First-principles data

According to rev-vdW-DF2, the reaction Mo((CH3)3CN)2* + O* → Mo(CH3C(CH2)(CH3)N)((CH3)3CN)* + OH* on Mo(111) has a d$_{TS}$(C-H), breaking bond of 1.48 Å, a H-O bond length in the transition state (forming bond) of 1.25 Å, a TS imaginary mode frequency with a frozen slab (absolute value) of 1447 1/cm, a net atomic Bader charges summed over the adsorbate in the transition state of -2.33 e and a ZPE difference between transition state and initial state of -0.17 eV. At the HSE06-D3(BJ)//r2SCAN+rVV10 with a ωB97M-V cluster correction level, the etch step (*N)2(*NH)SiCl + HF(g) → (*N)2SiClF···*NH2 (HF adding across the Si-N back bond (to *NH)) on β-Si3N4(0001) with 6.0 NH2 and 6.0 NH per nm² (1.50 nm² cell) (remark: r2SCAN+rVV10 missed its lab check on barriers) shows an activation energy from the adsorbed state of 1.65 eV, a transition-state energy relative to the separated reactants of 0.94 eV and a backward barrier of 0.63 eV. According to PBEsol on HSE06 geometries, a N$_{O}$-N$_{O}$ pair in m-hafnium oxide (charge +2, spin 1, on the O site with 3 Hf at a mean 2.08 Å and the O site with 3 Hf at a mean 2.08 Å, about C1 symmetry, nucleus: N with 1 N at 1.27 Å and 2 Hf at 2.22 to 2.26 Å, part of the defect and with the most spin) (remark: the sign means little, as η is near 1) has an e²Qq/h (¹⁴N) of 0.79 MHz. At the RPBE level, palladium-on-silicon-site plus silicon monovacancy pair in palladium monosilicide (Pnma) (remark: the same calculation in r2SCAN missed its lab check on diffusion in compounds; a lower path may exist) shows an a-axis diffusion barrier of 1.02 eV, a total activation enthalpy of diffusion along [100], ΔH$_f$ + ΔH$_m$, at stoichiometry and 300 °C of 3.52 eV, a diffusion barrier along [100] with the lowest metastable state along the pathway as the energy zero of 0.95 eV, an E$_m$ along c of 0.98 eV, a defect formation energy plus migration barrier along the c axis, stoichiometric crystal at 300 °C of 3.47 eV and a migration energy along c, referenced to the lowest-energy metastable state on the migration path of 0.90 eV. At the PBE0-D3(BJ)//ωB97X-D3(BJ) level, the gas-phase insertion PtCl2(CO)2 + SiF2 → Pt(SiClF2)Cl(CO)2 (remark: the same calculation in ωB97M-V missed its lab check on transition metals' reaction enthalpies) shows a 298 K reaction enthalpy of -271.9 kJ mol⁻¹. At the HSE06 on r2SCAN geometries level, an O atom (bonded to 1 In and 3 Zn at 1.93 to 2.16 Å) in amorphous InGaZnO4 (defect-free, quenched sample 5) (remark: such values missed their lab check; a learned potential made the glass) shows a nuclear quadrupole coupling constant C_Q of ¹⁷O of 1.69 MHz. At the optB88-vdW//rev-vdW-DF2 level, the dissociation of adsorbed CH$_3$N(CH)CH$_2$CN(CH$_3$)CH$_3$ into adsorbed CH$_3$N(CH)CH$_2$CN(CH$_2$)CH$_3$ and H on Co(0001) (remark: not checked against measurements) shows an energy change of the surface reaction, each species adsorbed on its own of 0.13 eV. At the scalar-relativistic r2SCAN level, a pair of neutral Ge and Lu atoms in vacuum (spin-polarized (unrestricted), lowest state found) shows a twice the total spin projection (2S_z) at 0.8 Å of 1, a twice the total spin projection (2S_z) at 0.9 Å of 1, a twice the total spin projection (2S_z) at 1 Å of 1, a twice the total spin projection (2S_z) at 1.1 Å of 1, a twice the total spin projection (2S_z) at 1.2 Å of 1 and a twice the total spin projection (2S_z) at 1.3 Å of 1. At the HSE06-D3(BJ) on r2SCAN+rVV10 geometries level, an isolated H atom on a free-standing pristine graphene sheet (remark: r2SCAN+rVV10 missed the one such barrier measured; the atom probably desorbs more easily than it passes; partly strain, at r2SCAN+rVV10's lattice constant) shows a permeation barrier across the sheet relative to the landing site of 4.30 eV. According to r2SCAN ΔSCF on r2SCAN+rVV10 geometries, an F atom (bonded to Mo; F-Mo 1.86 Å) of intact adsorbed MoF6 on adsorbate-free Ir(111) (adsorbed at a surface density of 0.98 × 10¹⁴ per cm²) (remark: not checked against measurements; partly dissociated, with a bond stretched by over 18%; a charge-transfer final state, so the main line may lie higher) has a F 1s binding energy shift relative to F bonded to Mo in gas-phase MoF$_6$ (work function of the adsorbate-free surface added) of -4.77 eV and a F 1s BE shift due to final-state effects, referenced to F bound to Mo in MoF$_6$ vapor (WF of the adsorbate-free surface added to the BE) of -2.81 eV. At the PBEsol on HSE06 geometries level, a F$_{i}$-Sn$_{Si}$ pair in diamond cubic silicon (Q = 0, S = 1/2, point group ~Cs) (remark: this charge is never the stable one; probably depends on the cell's size) shows an integrated spin density summed over all F sites of 0.02 electrons, an integrated spin density summed over all Si sites of 0.87 electrons and an integrated spin density summed over all Sn sites of 0.12 electrons. At the r2SCAN level, an O atom (bonded to 1 Ga and 3 Zn; 3.42 Å from the defect) at interstitial H (charge -1; as a hydroxyl; nearest metals In at 2.6 Å, In at 2.7 Å, In at 2.7 Å, Zn at 2.8 Å and Ga at 2.9 Å) in amorphous In-Ga-Zn-O (In:Ga:Zn = 5:1:6) (remark: not checked against measurements; a learned potential made the glass; metals trap two of the electrons, and in HSE06 such forms are almost never as stable as charge +1; includes a lasting rearrangement of the glass; without the cell's charged background, about 0.2 eV higher per unit of positive charge; with the core hole its sign may differ) shows an O 1s XPS binding energy shift (initial-state approximation) referenced to the mean of all O sites in the defect-free film of 0.12 eV and an initial-state ΔBE(O 1s) vs. the same atom without the defect of 0.14 eV. According to r2SCAN, an In atom (bonded to 5 O; 3.15 Å from the defect) at an O vacancy holding one H (charge +1; as H on metal; the missing O was bonded to 3 In; nearest metals In at 2.1 Å, In at 2.3 Å, In at 3.1 Å, In at 3.7 Å and In at 3.9 Å) in In$_2$O$_3$ (amorphous) (remark: not checked against measurements; a learned potential made the glass; includes a lasting rearrangement of the glass; without the cell's charged background, about 0.2 eV higher per unit of positive charge; with the core hole its sign may differ) has an In 1s XPS binding energy shift (initial-state approximation) referenced to the mean of all In sites in the defect-free film of -0.10 eV and an initial-state ΔBE(In 1s) vs. the same atom without the defect of -0.13 eV. According to r2SCAN with HSE06 band edges, C on O's site in HfSiO4 (I41/amd) (in the growth that favours it most, with chemical potentials relative to the elements of 0 eV for C and -4.36 eV for O) (remark: not checked against measurements) has an energy of formation for net charge +2 with the electron chemical potential at the VBM of -0.33 eV, an energy of formation for net charge +1 with the electron chemical potential at the VBM of 2.76 eV, an energy of formation for net charge 0 with the electron chemical potential at the VBM of 4.62 eV, an energy of formation for net charge -1 with the electron chemical potential at the VBM of 8.20 eV, an energy of formation for net charge -2 with the electron chemical potential at the VBM of 12.86 eV and an energy of defect formation with the Fermi level at the gap centre of 4.58 eV. According to CCSD(T)//PBE0-D3(BJ), the gas-phase reaction Sb(NMe2)3 + NH3 → Sb(NH2)(NMe2)2 + HNMe2 (remark: not checked against measurements; the barrier from the reactants' complex may be much higher) has a ΔH^‡ at 298 K for one step, referenced to isolated reactants of 74.4 kJ mol⁻¹. At the harmonic transition-state theory on r2SCAN+rVV10//rev-vdW-DF2 level, the surface reaction SiHI$_2$(a) → SiI$_2$(a) + H(a) on the Si termination of hexagonal MoSi$_2$(10-11) (remark: the same calculation in rev-vdW-DF2 missed its lab check on barriers; the surface itself rearranges; the saddle has no imaginary mode on a rigid slab; the barrier may be too low, as DFT didn't follow the whole path) shows a 300 °C reverse rate constant per site at unit coverages, log10(k/s⁻¹) of 6.1. At the r2SCAN level, an unsupported nanowire of diameter 0.48 nm with its axis along [110], made of silver (Fm-3m) (periodic cell containing 3 atoms) (remark: this method missed its lab check on elements' work functions) shows a workfunction ϕ of 4.44 eV. At the RPBE//rev-vdW-DF2 level, the reaction of adsorbed Mo(NH$_2$)F$_3$ with adsorbed H to produce adsorbed Mo(NH$_2$)F$_2$ and HF on the Mo/N-terminated (001) surface of β-Mo$_2$N (remark: this method puts whole depositions too far uphill) shows an energy change of the surface reaction, each species adsorbed on its own of 1.57 eV. At the r2SCAN+rVV10 level, Hf$_{0.5}$Zr$_{0.5}$O$_2$ with the monoclinic P21/c structure, Be acceptors on 9.38% of the cation sublattice, O-site vacancies (4.69%) providing charge compensation (no applied stress, one SQS realization with cell contents Zr$_{15}$Hf$_{14}$Be$_3$O$_{61}$) shows a monoclinic cell angle of 99.1 degrees and a V per cation of 34.59 Å³. At the r2SCAN level, interstitial H at the coincidence interface of B20 CoSi(001) with N-terminated TiN(111) (A = 1.15 nm² per solute, coincidence lattice of 6:15 surface meshes, azimuthal rotation 0°, TiN strained by 1.5% and -2.4%) (remark: this method missed its lab check; an idealized interface, with no sites tried inside the TiN; may not be fully relaxed; the host has moments that may be an artifact; the interface was relaxed in a higher electronic state) shows a Rice-Wang strengthening energy per solute atom (positive = strengthening, negative = embrittling), solute remaining on the CoSi surface of -0.44 eV and a ΔW$_{sep}$/A, solute on the CoSi fracture surface of -0.06 J m-2. At the PBEsol on r2SCAN+rVV10 geometries level, Y-substituted rutile TiO$_2$ (8-f.u. supercell, 2 Y_Ti, 1 oxygen vacancy) (pseudomorphic (110) film on RuO$_2$, lowest-energy arrangement identified, monoclinic Cm, parent rutile axes, a ≤ b) (remark: not checked against measurements; the rutile cell is partly reconstructed; for one orientation of the dopants) shows a mean Born effective charge Z*$_{aa}$ of Ti of 4.85 e, a bb component of the Born effective charge tensor averaged over Ti sites of 5.24 e, a mean Z*$_{cc}$(Ti) of 5.84 e, a mean Born effective charge Z*$_{aa}$ of Y of 3.66 e, a bb component of the Born effective charge tensor averaged over Y sites of 4.04 e and a mean Z*$_{cc}$(Y) of 4.29 e. At the LDA on rescaled PBEsol geometries level, the step along [1-10] on the (110) surface of NiAl (Pm-3m) (unreconstructed, one layer high, from the vicinal (5 5 -1) surface with terraces 14.3 Å wide, second lowest-energy edge termination in PBEsol at midway chemical potentials, whose least coordinated atom is Ni with 7 neighbours, with 0.5 fewer Al atoms per period than the crystal and its terraces would have) (remark: such dipoles came out smaller than the few measured ones) shows a dipole moment per step-edge period μ$_{step}$ (positive for a work function decrease) of 0.105 D. At the dielectric-dependent range-separated hybrid r2SCAN level, Ta-doped 2H-MoSe$_2$ monolayer (free-standing) with Ta replacing Mo and a neighbouring adsorbed H atom (remark: the same atoms are lower as another defect; such values missed their lab check) shows a donor level (+1/0) above E$_v$ of -0.04 eV, a donor level (+1/0) below E$_c$ of 2.47 eV, a (+1/0) transition level referenced to vacuum of -6.02 eV, an acceptor level (0/−1) above E$_v$ of 2.09 eV, an acceptor level (0/−1) below E$_c$ of 0.35 eV and a (0/-1) transition level referenced to vacuum of -3.90 eV. According to r2SCAN + Landauer transport, the oxygen-containing 70° asymmetric GB with boundary planes (10 -6 -4 1) and (8 -6 -2 -9) in hcp ruthenium (lowest-energy configuration from the search, coverage 1.99 nm⁻²) (remark: this method missed its lab check on pure metals' clean boundaries; the solute changed the boundary's structure) has a RA_doped − RA_clean of 0.032 fΩ m², a specific resistance (resistance × area) of 0.791 fΩ m², an average electron reflection coefficient, incident from the (10 -6 -4 1) grain of 52.7 %, an average electron reflection coefficient, incident from the (8 -6 -2 -9) grain of 58.4 % and a conductance per area from the Landauer formula of 0.7017 ×10¹⁵ S/m².